LDA + Landauer transport gives Mn at the Σ27 (115)[1-10] symmetric tilt grain boundary of fcc Cu (substituting for Cu, 1.0 solute atoms per nm²) (remark: the same calculation in r2SCAN missed its lab check on pure metals' clean boundaries; may depend on the cell's size; what a magnetic solute adds depends strongly on the functional; may not be converged; the boundary changed form in its last relaxation) a spin-up specific resistance of 0.249 fΩ m² and a RA_↓ of 0.404 fΩ m². r2SCAN + Landauer transport gives manganese at a Σ3 (110) twist grain boundary in body-centered cubic molybdenum (substituting for Mo, 1.19 solute atoms per nm²) (remark: this method missed its lab check on pure metals' clean boundaries; the functionals differ widely on the added resistance; what a magnetic solute adds depends strongly on the functional; the functionals differ on the solute's moment; may not be converged) a spin-up specific resistance of 1.70 fΩ m² and a RA_↓ of 1.68 fΩ m². PBEsol + Landauer transport gives Mn substituting for Si at the (101) twin boundary in MnP-type NiSi (1.98 solute atoms per nm²) (remark: the same calculation in r2SCAN missed its lab check on pure metals' clean boundaries; a lower structure may exist; what a magnetic solute adds depends strongly on the functional; may not be converged) a spin-up specific resistance of 4.70 fΩ m² and a RA_↓ of 4.66 fΩ m². r2SCAN + Landauer transport gives Co at the Σ9 (221)[1-10] symmetric tilt grain boundary in fcc Rh (substituting for Rh, 4.62 solute atoms per nm²) (remark: this method missed its lab check on pure metals' clean boundaries; the functionals differ widely on the added resistance; what a magnetic solute adds depends strongly on the functional; may not be converged) a spin-up specific resistance of 0.929 fΩ m² and a RA_↓ of 0.959 fΩ m². PBEsol + Landauer transport gives the C54 TiSi$_{2}$ (101) twin boundary with Mn substituting for Ti (1.24 solute atoms per nm², with a the shortest axis and c the longest) (remark: the same calculation in r2SCAN missed its lab check on pure metals' clean boundaries; what a magnetic solute adds depends strongly on the functional; the functionals differ on the solute's moment; may not be converged; its magnetic state is unsure) a spin-up specific resistance of 2.99 fΩ m² and a RA_↓ of 2.99 fΩ m².